{"formula": "first-order saddle point on the gas-phase protolysis pathway from MoBr4 + CH3OH to Mo(CH3O)Br3 + HBr", "case": "reaction in the triplet state", "xc": "ωB97X-D3(BJ)", "breaking molybdenum–bromine bond distance [Å]": 2.74, "order of the breaking molybdenum-bromine bond from Mayer analysis": 0.53, "breaking hydrogen–oxygen bond distance [Å]": 1.39, "order of the breaking hydrogen-oxygen bond from Mayer analysis": 0.21, "forming Mo–O bond length [Å]": 1.92, "Mayer bond order (MBO) of the Mo–O bond being formed": 0.78}